transition-state theory on optB88-vdW//r2SCAN+rVV10 (no better than guessing on published processes) run on bare TiN(100) vs. amorphous SiO2 (4.1 OH nm⁻²), initial uptake of MoO2Br2 after the inhibitor butanethiol (100 Pa; a full layer wherever it stays), precursor at 10 Pa (remark: r2SCAN+rVV10 missed its lab check on sticking probabilities; first steps on ideal surfaces, not a film's selectivity; one patch of a glass that a learned potential made; the limits are for a further step that takes 1 s or no time; the slab has a lower form; this approach missed its lab check on selectivity; uptake on TiN(100) is rough) finished: lower limit of log10 of the uptake rate on TiN(100) over that on SiO2 (250 °C) = -12.1, lower limit of log10 of the uptake rate on TiN(100) over that on SiO2 (400 °C) = -9.3, lower limit of log10 of the uptake rate on TiN(100) over that on SiO2 (550 °C) = -9.2, upper limit of log10 of the uptake rate on TiN(100) over that on SiO2 (250 °C) = -9.2, upper limit of log10 of the uptake rate on TiN(100) over that on SiO2 (400 °C) = -7.1, upper limit of log10 of the uptake rate on TiN(100) over that on SiO2 (550 °C) = -5.7